Calculated properties

crystal & space group & functional & result \\
\hline
smithsonite (ZnCO3) & R-3c & r2SCAN & d$_{NN}$(C–O) 1.29 angstrom; d$_{NN}$(Zn–O) 2.11 angstrom \\
nickel cobalt sulfide NiCo$_5$S$_8$ & F$\bar{4}$3m & r2SCAN & d$_{NN}$(Ni–S) 2.19 angstrom; d$_{NN}$(Co–S) 2.21 angstrom \\
tungsten nitride WN & Cm & r2SCAN & d$_{NN}$(W–N) 2.08 angstrom \\
ZrNi4As2 & P42/mnm & r2SCAN & d$_{NN}$(Ni–As) 2.34 angstrom; d$_{NN}$(Zr–As) 2.82 angstrom \\
SbOF$_3$ & Immm & r2SCAN+rVV10 & d$_{NN}$(Sb–F) 1.87 angstrom; d$_{NN}$(Sb–O) 1.87 angstrom \\
chalcopyrite SnMgAs$_2$ & - & r2SCAN+rVV10 & d$_{NN}$(Mg–As) 2.61 angstrom; d$_{NN}$(Sn–As) 2.61 angstrom \\
MgV6O15 & Cm & r2SCAN & d$_{NN}$(V–O) 1.56 angstrom; d$_{NN}$(Mg–O) 1.99 angstrom \\
potassium nickel oxide K$_4$Ni$_3$O$_6$ & P1 & r2SCAN+U & d$_{NN}$(Ni–O) 1.77 angstrom; d$_{NN}$(K–O) 2.62 angstrom \\
barium vanadium oxide Ba$_3$V$_4$O$_{13}$ & C2/c & r2SCAN & d$_{NN}$(V–O) 1.65 angstrom; d$_{NN}$(Ba–O) 2.68 angstrom \\
orthorhombic Co$_2$P & - & r2SCAN & d$_{NN}$(Co–P) 2.12 angstrom \\
ZrHSeBr & R3m & r2SCAN+rVV10 & d$_{NN}$(Zr–H) 2.08 angstrom; d$_{NN}$(Zr–Se) 2.70 angstrom; d$_{NN}$(H–Br) 2.77 angstrom \\
strontium gold silicide Sr$_2$Au$_3$Si & Pmm2 & r2SCAN & d$_{NN}$(Au–Si) 2.47 angstrom; distance between nearest gold atoms 2.80 angstrom; d$_{NN}$(Sr–Au) 3.21 angstrom; d$_{NN}$(Sr–Si) 3.29 angstrom \\